- AlInMg2Te4 in #121: r2SCAN+rVV10 density 4.55 g/cm3, cohesive energy of the solid 3.15 eV/atom
- Ir2Si2Th in #139: r2SCAN meta-GGA formation energy -1.13 eV/atom